Compound & Symmetry & System & Method & Remark & Result \\
\hline
amorphous In-Ga-Zn-O (In:Ga:Zn = 1:1:2) & - & O atom (bonded to 1 Ga and 3 Zn; 2.56 Å from the defect) at interstitial H (charge -1; as a hydroxyl; nearest metals Ga at 2.3 Å, Zn at 2.4 Å, Zn at 2.5 Å, Zn at 2.5 Å and In at 3.1 Å) & r2SCAN meta-GGA & such values missed their lab check; a learned potential made the glass; it may ionize in a larger cell; metals trap two of the electrons, and in HSE06 such forms are almost never as stable as charge +1 & nuclear quadrupole coupling constant C_Q of ¹⁷O -1.20 MHz; quadrupole asymmetry parameter η 0.26 \\
gaseous Co(NO)⁺ & - & doublet, cation of: nitrosylcobalt & ωB97M-V//ωB97X-D3(BJ) & spin-contaminated & electronic energy of the quartet relative to the doublet 0.24 eV \\
3R-Ta2CS2 & R-3m & r2SCAN structure & LAK + Boltzmann transport with a constant mean free path & the same calculation in r2SCAN missed its lab check; without dispersion, so weakly bound layers or chains may lie too far apart; so anisotropic that a polycrystal's value can lie far from the mean; numerically unsure, as it hardly conducts in one direction & n$_{H}$(295 K) from the magnitude of the mean Hall coefficient 1.69 ×10²² cm⁻³ \\
β-Ga2O3 & C2/m & Cr on Ga's site, on the Ga site with 6 O neighbours at a mean 2.00 Å, net spin 1 μB at charge +2 and 2 μB at charge +1, in a metastable form at charge +2 & HSE06 hybrid DFT & may be a broken-symmetry spin state & (+2/+1) level relative to the valence band maximum 0.12 eV; (+2/+1) level's depth below the conduction band minimum 4.09 eV \\
CaTiO$_{3}$ in its perovskite form & - & (111)-oriented film under -2% biaxial strain, space group P21/c, pseudocubic axes with a ≤ b ≤ c, single domain, 0 K, constant strain & r²SCAN+rVV10 with PBEsol's Born charges and ε∞ & this method missed its lab check; r2SCAN+rVV10 overestimates undoped CaTiO3's permittivity & directionally averaged static relative permittivity ε$_{r}$ 167; static dielectric constant perpendicular to the film 205; ε$_{a}$(0) 108; static dielectric tensor component ε$_{bb}$ 196; static dielectric constant along c 196 \\
the gas-phase addition OsO4 + NH3 → OsO3(NH2)(OH) & - & - & r²SCAN-D4//ωB97X-D3(BJ) & not checked against measurements & activation enthalpy ΔH‡ at 298 K for the singlet pathway from isolated reactants 107.1 kJ/mol \\
hydroxylated anatase TiO2(001), with 4.7 terminal OH per nm² & - & C atom (in C9H21O6Ti; bonded to 2 O and 2 C) of the adsorbed product of the step O-Ti(OiPr)3* + O3 → O-Ti(OiPr)2(OCMe2-OOOH)* (earlier: Ti(OiPr)4 binds at O-H and loses OiPr as iPrOH), coverage 0.78 per nm² & PBEsol ΔSCF on r²SCAN+rVV10 geometries & its lab check passed, but had no case like this; the real surface's full reconstruction is left out; the product may have lower forms & C 1s XPS peak position on a binding-energy scale zeroed at the adsorbate-free surface's vacuum level and calibrated with one measured line 293.15 eV \\
bare Mo(110) & - & C atom (in C2H5Zn; bonded to 3 H and C) of the adsorbed product of the step ZnEt2 → ZnEt* + Et*, coverage 0.89 per nm² & r²SCAN ΔSCF on r²SCAN+rVV10 geometries & not checked against measurements; the product may have lower forms & initial-state part of the C 1s shift (relative to C bonded to 3 H and C in gaseous ZnEt2, after adding the adsorbate-free surface's work function) 0.51 eV \\
H$_{3}$O⁺-mediated Si–N hydrolysis in the SiN_x cluster model Si(NHSiH$_{3}$)F$_{2}$-NHSiH$_{3}$ in aqueous acid & - & microsolvated by 3 extra waters, 1 mol/L etchant, associative route, not the most favorable path found & PBE0-D3(BJ)/SMD//B3LYP-D4 & this method missed its lab check; ωB97M-V's Si-N barriers are far below those from measured etch rates & maximum Gibbs energy rise from the reactants or any minimum to a later transition state at 25 °C 58.6 kJ/mol \\
process Hf(NH$_{2}$)Cl$_{3}$(a) → Hf(HCl)(NH)Cl$_{2}$(a) at the Hf/N-terminated HfN(100) surface & - & - & rev-vdW-DF2 & the program warned about an electronic state & N-H bond length in the transition state (breaking bond) 2.61 angstrom; Cl···H distance in the TS geometry (bond making) 1.31 angstrom; magnitude of the TS imaginary frequency with the slab atoms held fixed 203 cm⁻¹; transition-state net Bader charge of the adsorbate -0.68 e; ZPE(TS) − ZPE(reactant state) -0.18 eV \\
adsorbed CH$_{3}$CCH on Si-terminated NiSi$_{2}$(111) & - & - & rev-vdW-DF2 & - & ΔE$_{ZPE}$ upon adsorption 0.08 eV; q$_{Bader}$(ads) -1.38 e; work function change upon adsorption at one adsorbate per 1.15 nm² -0.38 eV; highest unscaled harmonic adsorbate frequency ω$_{max}$ 2995 cm⁻¹ \\
amorphous In-Zn oxide (In:Zn = 1:3) & - & O atom (bonded to 1 In and 3 Zn; 3.16 Å from the defect) at an O vacancy (charge 0; the missing O was bonded to 1 In and 3 Zn; nearest metals Zn at 1.4 Å, Zn at 1.8 Å, In at 2.0 Å, Zn at 2.5 Å and Zn at 3.1 Å) & r2SCAN meta-GGA & such values missed their lab check; a learned potential made the glass; the structure isn't a minimum in HSE06 & nuclear quadrupole coupling constant C_Q of ¹⁷O 2.72 MHz; quadrupole asymmetry parameter η 0.64 \\
interstitial fluorine just below the aluminum (111) surface & - & 2.0 fluorine atoms per nm², in the most stable of the sites lying up to 2.15 Å under the surface & rev-vdW-DF2 & - & lowest of the three F normal-mode frequencies in a rigid host 157 cm⁻¹; middle of the three vibrational frequencies of F (host atoms fixed) 169 cm⁻¹; highest of the three vibrational frequencies of F (host atoms fixed) 177 cm⁻¹ \\
Mo(111)/w-Al$_{0.86}$Sc$_{0.14}$N(0001)/Mo(111) capacitor in short circuit & - & bcc molybdenum constrained to the film's in-plane cell, ordered alloy 8 cationic layers thick with minority cations along zigzag chains, one domain, sharp interfaces & PBEsol on r²SCAN+rVV10 geometries & the same calculation in HSE06 missed its lab check; the electrode is strained by up to 5.8% & Φ$_{n}$ (P pointing away from the interface) 1.44 eV; φ$_{Bn}$ at the interface where P points from the film into the electrode 1.19 eV; Schottky barrier for holes Φ$_{Bp}$ (P away from the contact) 1.94 eV; hole Schottky barrier height with polarization pointing toward the interface 2.18 eV \\
gaseous silicon difluoride (SiF2) & - & Si atom (bonded to 2 F), isolated-molecule calculation & r²SCAN ΔSCF on r²SCAN+rVV10 geometries & - & Si 2p3/2 XPS binding energy on the vacuum scale with single-line experimental calibration 110.20 eV; Si 2p3/2 chemical shift referenced to the silicon atom bonded to 4 H in the free SiH$_{4}$ molecule 3.10 eV; initial-state contribution to the Si 2p3/2 core-level shift relative to Si bonded to 4 H in gas-phase SiH$_{4}$ 2.12 eV; final-state relaxation contribution to the Si 2p3/2 chemical shift from silicon bonded to 4 hydrogen atoms in the free SiH$_{4}$ molecule 0.98 eV \\
gas-phase dissociation InCl(OMe) → InCl + OCH3 & - & - & ωB97M-V//ωB97X-D3(BJ) & not checked against measurements & bond dissociation energy D_0 0.98 eV \\